Computed values

crystal; space group; case; functional; result; experiment
CaPdCuGa2; I-4m2, No. 119; at 2.5 GPa; r²SCAN; volume 17.9 Å³/atom; -
Sb2O3 (antimony sesquioxide); P21/c, No. 14; -; HSE06@PBE; computed direct band gap 3.424 eV; Sb2O3 (orthorhombic, Pccn): optical gap = 3.3 eV
CsCl-type TiAu; -; -; GGA-PBEsol; computed bandgap 0.00 eV; -
MgAs4S8; P-1, No. 2; -; rev-vdW-DF2; mean density of states in a window of roughly ±0.4 eV centred on E_F 0.322 states/eV per atom; -